Calculated properties

Task: estimate the r2SCAN+rVV10 result for the CuZn(110)/aluminum nitride (11−20) (wurtzite type) interface (remark: this method failed its lab check).
Answer: ideal work of separation 1.56 J/m2, interfacial work of adhesion (bounded above by 2γ of the metal) 1.56 J/m2 and θc 92 °

Task: estimate the r2SCAN+rVV10 with HSE06 band edges result for Pm-3m TaIr3(100) on Fm-3m MgO(100) (remark: this method failed a lab check: a barrier's change between two metals on one substrate).
Answer: Ec − EF at the interface 2.80 eV and EF − Ev at the interface 3.89 eV

Task: estimate the DFT (r2SCAN) result for crystalline ScZrC2 on an a-ZrO2 substrate, interfacial oxygen 7 nm⁻² (remark: a learned potential made the glass).
Answer: workfunction of the detached gate metal 5.690 eV

Q: What does HSE06+SOC give for GaAs0.5625P0.4375/Al0.8125Ga0.1875P on GaP(001)?
A: The ΔEc (Al0.8125Ga0.1875P relative to GaAs0.5625P0.4375) is -0.485 eV, the ΔEv (GaAs0.5625P0.4375 relative to Al0.8125Ga0.1875P) is 0.930 eV, the calculated energy gap of GaAs0.5625P0.4375 is 1.764 eV and the calculated energy gap of Al0.8125Ga0.1875P is 2.208 eV.

Q: What does r2SCAN+rVV10 give for copper(100) [Fm-3m] on a lithium orthoniobate (100) [I-43m] substrate?
A: The shortest distance across the interface is 2.17 angstrom and the potential step due to the interface dipole is 1.35 eV.

Q: What does DFT (r2SCAN) give for VAu2 on AlGaN2(000-1)?
A: The interface energy is 1.58 J/m2.

Task: estimate the r2SCAN+rVV10 with HSE06 band edges result for the lanthanum indate (100) [Pnma]/xenon tetrafluoride (10-2) [P21/c] heterojunction.
Answer: ΔEv (LaInO3 relative to XeF4) 1.25 eV and ΔEc (LaInO3 relative to XeF4) 0.96 eV

Task: estimate the r2SCAN+rVV10 result for CuAl(001) [C2/m] on a CaMg2As2(0001) [P-3m1] substrate (remark: this method failed a lab check: work of separation).
Answer: ideal work of separation 1.61 J/m2